Relaxed structures from a DFT study of interstitial F at the coincidence interface of C54 TiSi2(001) with Si-terminated 3C-SiC(111)

They can include metastable forms and reference structures, such as a clean host or a free molecule. Learned potentials proposed many of the starting structures, and made any amorphous part.

A slab (C28FSi70Ti21, net moment 1 μB), relaxed in r2SCAN with the first 23 atoms held:
120
Lattice="7.1153 4.1324 0 -7.1577 4.1324 0 0 0 36.32" pbc="T T F"
Si 2.013 2.316 14.02
Si -1.06 2.913 13.993
Si 0.956 5.28 13.977
Si -2.12 5.855 14.02
Si -0.066 8.226 14.012
Si -4.133 3.515 14.056
Si 4.022 4.667 14.057
C -3.802 5.279 14.547
C 0.277 1.771 14.618
C -0.731 4.649 14.614
C -2.76 2.281 14.693
C 5.426 3.492 14.686
C 2.333 4.121 14.692
C 1.263 7.054 14.693
Ti -1.344 1.059 16.422
Si 0.933 2.021 16.514
Si -1.376 4.418 16.481
Ti 0.907 5.341 16.52
Si -3.173 2.805 16.6
Si 2.775 3.618 16.587
Si -6.112 3.726 16.58
Si -1.448 6.82 16.588
Ti -3.806 5.271 16.728
Si 2.005 2.318 6.502
Si -1.057 2.916 6.504
Si -4.112 3.499 6.499
Si 4.035 4.677 6.501
Si 0.969 5.273 6.504
Si -2.089 5.854 6.5
Si -0.063 8.226 6.503
C 0.304 1.733 7.103
C -2.753 2.316 7.102
C 5.397 3.494 7.097
C 2.332 4.092 7.099
C -0.728 4.682 7.11
C -3.79 5.271 7.101
C 1.301 7.046 7.101
Si 0.304 1.729 9.001
Si -2.756 2.318 8.999
Si 5.394 3.498 8.994
Si 2.331 4.09 8.997
Si -0.733 4.682 9.002
Si -3.792 5.273 8.999
Si 1.302 7.044 9
C -1.395 1.134 9.616
C 3.695 2.912 9.617
C 0.629 3.503 9.614
C -2.433 4.091 9.619
C -5.487 4.682 9.621
C 2.664 5.857 9.62
C -0.396 6.454 9.614
Si -1.398 1.135 11.506
Si 3.695 2.909 11.51
Si 0.625 3.494 11.5
Si -2.439 4.093 11.511
Si -5.484 4.684 11.516
Si 2.671 5.859 11.511
Si -0.405 6.46 11.501
C 1.986 2.336 12.121
C -1.083 2.905 12.113
C -4.131 3.482 12.143
C 0.964 5.272 12.117
C -2.089 5.87 12.121
C -0.07 8.229 12.126
C 4.029 4.672 12.152
Ti -0.231 3.202 18.561
Si -0.169 0.466 18.715
Si -2.612 1.712 18.68
Ti -4.902 3.176 18.683
Ti 4.454 3.22 18.678
Si 2.184 4.674 18.695
Si -0.288 5.939 18.738
Si 2.1 1.777 18.827
Si -2.562 4.631 18.831
Si -0.262 1.812 20.803
Ti -2.6 3.165 20.848
Si -0.193 4.581 20.81
Ti 2.148 3.23 20.855
Si -4.973 4.566 20.861
Si 4.583 4.583 20.863
Si 2.083 5.944 20.862
Si -2.639 5.968 20.865
Ti -0.247 7.335 20.862
Ti 0.966 1.133 22.972
Si -1.374 2.532 22.974
Si 3.365 2.524 22.978
Si -3.818 3.872 22.975
Si 0.921 3.866 22.978
Si 5.686 3.864 22.988
Ti -1.419 5.265 22.973
Ti 3.331 5.264 22.989
Si 0.977 6.665 22.987
Ti -1.399 1.131 25.106
Si -3.779 2.542 25.102
Si 0.993 2.532 25.085
Si -6.215 3.861 25.117
Si -1.445 3.864 25.084
Si 3.327 3.856 25.104
Ti -3.805 5.264 25.1
Ti 0.946 5.267 25.106
Si -1.395 6.668 25.119
Si -2.623 1.821 27.214
Si 2.127 1.821 27.212
Ti -0.226 3.199 27.224
Si -2.579 4.577 27.211
Si 2.171 4.577 27.215
Si -0.188 0.456 27.272
Ti -4.989 3.203 27.291
Ti 4.537 3.195 27.291
Si -0.264 5.942 27.273
Si 4.559 4.747 29.322
Si -4.978 4.75 29.327
Si -2.633 5.779 29.326
Si 2.103 5.784 29.323
Si -0.238 1.838 29.382
Ti -2.606 3.193 29.365
Ti 2.153 3.205 29.364
Si -0.215 4.559 29.383
Ti -0.248 7.332 29.573
F -0.248 7.332 31.373

A slab (C28FSi70Ti21, net moment 7 μB), relaxed in r2SCAN with the first 23 atoms held:
120
Lattice="7.1153 4.1324 0 -7.1577 4.1324 0 0 0 36.32" pbc="T T F"
Si 2.013 2.316 14.02
Si -1.06 2.913 13.993
Si 0.956 5.28 13.977
Si -2.12 5.855 14.02
Si -0.066 8.226 14.012
Si -4.133 3.515 14.056
Si 4.022 4.667 14.057
C -3.802 5.279 14.547
C 0.277 1.771 14.618
C -0.731 4.649 14.614
C -2.76 2.281 14.693
C 5.426 3.492 14.686
C 2.333 4.121 14.692
C 1.263 7.054 14.693
Ti -1.344 1.059 16.422
Si 0.933 2.021 16.514
Si -1.376 4.418 16.481
Ti 0.907 5.341 16.52
Si -3.173 2.805 16.6
Si 2.775 3.618 16.587
Si -6.112 3.726 16.58
Si -1.448 6.82 16.588
Ti -3.806 5.271 16.728
Si 2.005 2.319 6.497
Si -1.055 2.909 6.499
Si -4.116 3.5 6.497
Si 4.033 4.681 6.497
Si 0.971 5.271 6.498
Si -2.091 5.861 6.495
Si -0.061 8.222 6.499
C 0.308 1.728 7.105
C -2.754 2.319 7.103
C 5.396 3.499 7.1
C 2.334 4.09 7.102
C -0.729 4.681 7.101
C -3.789 5.272 7.102
C 1.302 7.042 7.105
Si 0.305 1.727 9.002
Si -2.756 2.319 8.999
Si 5.393 3.5 8.996
Si 2.332 4.089 8.998
Si -0.733 4.682 8.997
Si -3.791 5.273 8.999
Si 1.302 7.042 9.001
C -1.395 1.136 9.617
C 3.696 2.912 9.618
C 0.629 3.503 9.613
C -2.432 4.092 9.618
C -5.486 4.681 9.623
C 2.664 5.856 9.621
C -0.397 6.454 9.613
Si -1.398 1.135 11.507
Si 3.695 2.909 11.511
Si 0.625 3.495 11.499
Si -2.438 4.093 11.511
Si -5.484 4.683 11.517
Si 2.671 5.859 11.512
Si -0.405 6.46 11.5
C 1.986 2.336 12.121
C -1.083 2.905 12.113
C -4.13 3.482 12.143
C 0.964 5.273 12.117
C -2.089 5.87 12.121
C -0.07 8.229 12.125
C 4.029 4.672 12.152
Ti -0.231 3.202 18.561
Si -0.168 0.466 18.715
Si -2.612 1.712 18.68
Ti -4.902 3.176 18.683
Ti 4.454 3.22 18.678
Si 2.184 4.674 18.695
Si -0.288 5.939 18.738
Si 2.1 1.777 18.827
Si -2.562 4.631 18.831
Si -0.262 1.812 20.803
Ti -2.6 3.165 20.848
Si -0.192 4.581 20.81
Ti 2.148 3.23 20.855
Si -4.972 4.566 20.861
Si 4.583 4.583 20.863
Si 2.084 5.944 20.862
Si -2.639 5.968 20.865
Ti -0.247 7.335 20.862
Ti 0.966 1.133 22.973
Si -1.374 2.532 22.974
Si 3.365 2.524 22.978
Si -3.818 3.872 22.975
Si 0.922 3.866 22.978
Si 5.687 3.864 22.988
Ti -1.418 5.265 22.973
Ti 3.332 5.264 22.989
Si 0.978 6.665 22.987
Ti -1.399 1.131 25.106
Si -3.779 2.542 25.102
Si 0.993 2.532 25.085
Si -6.215 3.861 25.117
Si -1.445 3.864 25.084
Si 3.327 3.856 25.104
Ti -3.805 5.264 25.1
Ti 0.947 5.267 25.106
Si -1.395 6.669 25.118
Si -2.623 1.82 27.214
Si 2.127 1.821 27.212
Ti -0.226 3.199 27.225
Si -2.579 4.577 27.212
Si 2.171 4.577 27.215
Si -0.188 0.455 27.272
Ti -4.989 3.203 27.29
Ti 4.536 3.195 27.292
Si -0.264 5.942 27.272
Si -4.977 4.749 29.328
Si 4.558 4.747 29.322
Si -2.633 5.779 29.326
Si 2.103 5.785 29.323
Si -0.238 1.835 29.381
Ti -2.606 3.193 29.364
Ti 2.153 3.205 29.364
Si -0.215 4.562 29.382
Ti -0.247 7.331 29.573
F -0.251 7.331 31.373
